DFT results

compound & case & functional & remark & energy of the transition state less that on the clean surface, both relative to the gas [eV] \\
\hline
the reaction SiH2Cl2* → SiHCl2* + H* on Si-terminated TaSi2(10-12) precovered with 15.7 F per nm² & 1.53 nm² cell & RPBE//rev-vdW-DF2 & the layer has a lower arrangement that the search missed; the surface itself rearranges; counts from the reactant's rearranged layer; the search may have missed a lower arrangement of the layer; may include a further rebuilding of the surface; it binds differently on the clean surface & 2.50 \\
reaction CoCp(CO)2* → Co(CO)2* + (Cp)* on Si-terminated CoSi2(111) precovered with 6.1 Co per nm² & 1.49 nm² cell & RPBE//rev-vdW-DF2 & DFT didn't follow the whole path; the clean surface's value is doubtful & -1.44 \\